Calculated properties

amorphous ternary oxide containing indium and zinc in a mole ratio of 1 to 2, O atom (bonded to 2 In and 1 Zn at 1.97 to 2.16 Å), melt-quench model no. 1, without defects by r2SCAN with semicore states (remark: such values missed their lab check; a learned potential made the glass) -> quadrupole coupling C_Q of ¹⁷O 2.63 MHz
low-density a-InGaZnO4 (ρ = 4.75 g/cm³), O atom (bonded to 1 In and 2 Ga; 3.93 Å from the defect) at interstitial H (charge -1; as a hydroxyl; nearest metals Ga at 2.4 Å, In at 2.5 Å, Zn at 2.7 Å, In at 2.9 Å and In at 3.0 Å) by LAK on r2SCAN geometries (remark: such values missed their lab check; a learned potential made the glass; metals trap two of the electrons, and in HSE06 such forms are almost never as stable as charge +1) -> quadrupole coupling C_Q of ¹⁷O 4.95 MHz
amorphous ternary oxide containing indium and gallium in a mole ratio of 1 to 1, O atom (bonded to 4 In; 3.40 Å from the defect) at interstitial H (charge +1; as a hydroxyl; nearest metals Ga at 2.4 Å, In at 2.7 Å, Ga at 3.0 Å, Ga at 3.0 Å and In at 3.1 Å) by LAK on r2SCAN geometries (remark: such values missed their lab check; a learned potential made the glass) -> quadrupole coupling C_Q of ¹⁷O 2.26 MHz
amorphous In-Ga-Zn oxide (In:Ga:Zn = 4:2:3), O atom (bonded to 3 In at 2.08 to 2.15 Å), defect-free, quenched sample 1 by HSE06 on r2SCAN geometries (remark: such values missed their lab check; a learned potential made the glass) -> quadrupole coupling C_Q of ¹⁷O 6.49 MHz
amorphous multicomponent oxide with In, Ga and Zn cations in a mole ratio of 1:1:2, O atom (bonded to 2 Ga and 2 Zn; 3.44 Å from the defect) at interstitial H (charge -1; as a hydroxyl; nearest metals Zn at 2.3 Å, Zn at 2.3 Å, Ga at 2.5 Å, Ga at 2.8 Å and In at 3.0 Å) by LAK on r2SCAN geometries (remark: such values missed their lab check; a learned potential made the glass; metals trap two of the electrons, and in HSE06 such forms are almost never as stable as charge +1) -> quadrupole coupling C_Q of ¹⁷O 2.72 MHz
amorphous ternary oxide containing gallium and zinc in a mole ratio of 1 to 5, O atom (bonded to 4 Zn; 3.26 Å from the defect) at an O vacancy (charge +2; the missing O was bonded to 1 Ga and 3 Zn; nearest metals Zn at 2.3 Å, Zn at 2.4 Å, Ga at 2.7 Å, Zn at 2.7 Å and Zn at 3.2 Å) by r²SCAN (remark: such values missed their lab check; a learned potential made the glass) -> quadrupole coupling C_Q of ¹⁷O -1.81 MHz, field-gradient asymmetry η 0.66
amorphous In-Ga-Zn oxide (In:Ga:Zn = 2:1:3), O atom (bonded to 3 In and 1 Zn; 3.10 Å from the defect) at an O vacancy (charge 0; the missing O was bonded to 1 In, 1 Ga and 2 Zn; nearest metals Ga at 1.7 Å, In at 1.9 Å, Zn at 2.0 Å, Zn at 2.6 Å and Ga at 2.8 Å) by LAK on r2SCAN geometries (remark: such values missed their lab check; a learned potential made the glass; it may ionize in a larger cell) -> quadrupole coupling C_Q of ¹⁷O 2.71 MHz
amorphous In-Zn oxide (In:Zn = 1:1), O atom (bonded to 4 In at 2.07 to 2.36 Å), defect-free, quenched sample 4 by LAK on r2SCAN geometries (remark: such values missed their lab check; a learned potential made the glass) -> quadrupole coupling C_Q of ¹⁷O 2.77 MHz
amorphous In-Ga-Zn oxide (In:Ga:Zn = 1:1:4), O atom (bonded to 1 Ga and 3 Zn; 3.12 Å from the defect) at an O vacancy holding one H (charge +1; as H on metal; the missing O was bonded to 1 Ga and 3 Zn; nearest metals Ga at 1.7 Å, Zn at 1.9 Å, Zn at 2.5 Å, Zn at 2.6 Å and Zn at 3.2 Å) by r²SCAN (remark: such values missed their lab check; a learned potential made the glass; includes a lasting rearrangement of the glass) -> quadrupole coupling C_Q of ¹⁷O 3.25 MHz, field-gradient asymmetry η 0.49
amorphous In-Ga-Zn oxide (In:Ga:Zn = 2:1:2), O atom (bonded to 2 In, 1 Ga and 1 Zn; 3.38 Å from the defect) at an O vacancy holding one H (charge -1; as H on metal; the missing O was bonded to 2 In and 2 Zn; nearest metals In at 2.2 Å, In at 2.2 Å, Zn at 2.5 Å, Zn at 2.9 Å and Zn at 3.0 Å) by LAK on r2SCAN geometries (remark: such values missed their lab check; a learned potential made the glass; it may ionize in a larger cell; metals trap two of the electrons, and in HSE06 such forms are almost never as stable as charge +1; includes a lasting rearrangement of the glass) -> quadrupole coupling C_Q of ¹⁷O 1.28 MHz
amorphous multicomponent oxide with In, Ga and Zn cations in a mole ratio of 1:2:1, O atom (bonded to 3 Ga at 1.82 to 2.00 Å), melt-quench model no. 3, without defects by r²SCAN (remark: such values missed their lab check; a learned potential made the glass) -> quadrupole coupling C_Q of ¹⁷O 5.52 MHz, field-gradient asymmetry η 0.23
amorphous ternary oxide containing indium and gallium in a mole ratio of 3 to 1, O atom (bonded to 4 In; 3.43 Å from the defect) at an O vacancy (charge +2; the missing O was bonded to 2 In and 1 Ga; nearest metals In at 2.5 Å, In at 2.6 Å, Ga at 2.9 Å, Ga at 3.1 Å and In at 3.5 Å) by r²SCAN (remark: such values missed their lab check; a learned potential made the glass) -> quadrupole coupling C_Q of ¹⁷O -3.81 MHz, field-gradient asymmetry η 0.21
amorphous In-Ga-Zn oxide (In:Ga:Zn = 2:1:1), O atom (bonded to 1 In, 2 Ga and 1 Zn; 2.79 Å from the defect) at an O vacancy holding one H (charge +1; as H on metal; the missing O was bonded to 2 In and 1 Ga; nearest metals In at 2.1 Å, In at 2.4 Å, Zn at 2.6 Å, Ga at 2.7 Å and Zn at 3.1 Å) by HSE06 on r2SCAN geometries (remark: such values missed their lab check; a learned potential made the glass) -> quadrupole coupling C_Q of ¹⁷O 3.16 MHz
amorphous In-Ga-Zn oxide (In:Ga:Zn = 10:1:1), O atom (bonded to 4 In; 2.91 Å from the defect) at interstitial H (charge +1; as a hydroxyl; nearest metals In at 2.5 Å, In at 2.7 Å, Ga at 2.7 Å, In at 2.8 Å and In at 2.9 Å) by r²SCAN (remark: such values missed their lab check; a learned potential made the glass; includes a lasting rearrangement of the glass) -> quadrupole coupling C_Q of ¹⁷O 1.62 MHz, field-gradient asymmetry η 0.77
amorphous In-Zn oxide (In:Zn = 1:3), O atom (bonded to 4 Zn; 3.10 Å from the defect) at an O vacancy (charge 0; the missing O was bonded to 2 In and 2 Zn; nearest metals In at 1.4 Å, Zn at 2.1 Å, In at 2.7 Å, Zn at 3.2 Å and Zn at 3.3 Å) by r²SCAN (remark: such values missed their lab check; a learned potential made the glass; includes a lasting rearrangement of the glass) -> quadrupole coupling C_Q of ¹⁷O 3.31 MHz, field-gradient asymmetry η 0.34
amorphous In-Zn oxide (In:Zn = 2:1), O atom (bonded to 4 In; 2.82 Å from the defect) at interstitial H (charge -1; as a hydroxyl; nearest metals Zn at 2.5 Å, Zn at 2.6 Å, In at 2.6 Å, In at 2.6 Å and In at 2.8 Å) by r²SCAN (remark: such values missed their lab check; a learned potential made the glass; it may ionize in a larger cell; metals trap two of the electrons, and in HSE06 such forms are almost never as stable as charge +1; includes a lasting rearrangement of the glass) -> quadrupole coupling C_Q of ¹⁷O 1.82 MHz, field-gradient asymmetry η 0.82
amorphous multicomponent oxide with In, Ga and Zn cations in a mole ratio of 2:2:1, O atom (bonded to 2 In and 1 Ga; 3.11 Å from the defect) at interstitial H (charge -1; as a hydroxyl; nearest metals In at 2.6 Å, In at 2.6 Å, In at 2.8 Å, Zn at 3.1 Å and In at 3.2 Å) by HSE06 on r2SCAN geometries (remark: such values missed their lab check; a learned potential made the glass; metals trap two of the electrons, and in HSE06 such forms are almost never as stable as charge +1; includes a lasting rearrangement of the glass) -> quadrupole coupling C_Q of ¹⁷O 3.65 MHz